Computed values

crystal & space group & theory & result \\
\hline
Hf5Ge3 & P63/mcm & the Boltzmann equation for a metal (on r²SCAN's electron-phonon coupling, with PBEsol's spin-orbit correction) & r2SCAN electron mean free path at 300 K, including any spin-orbit correction 6.3 nm; intrinsic (phonon-limited) resistivity ρe-ph at T = 300 K (r²SCAN plus SOC correction, if any) 41.14 μΩ·cm; r2SCAN resistivity of a square wire of width 8 nm at 300 K, including any spin-orbit correction 34.0 μΩ·cm; Drude relaxation time at 300 K (r2SCAN, with any spin-orbit correction) 13.8 fs; electrical resistivity anisotropy ratio (max/min) 2.30; intrinsic (phonon-limited) resistivity along the easy transport direction at 300 K 25.62 μΩ·cm \\
Ga6RhCa & P4/mmm, tetragonal & phonons alone in r²SCAN, at 300 K & r2SCAN electron mean free path at 300 K, including any spin-orbit correction 7.1 nm; intrinsic (phonon-limited) resistivity ρe-ph at T = 300 K (r²SCAN plus SOC correction, if any) 21.52 μΩ·cm \\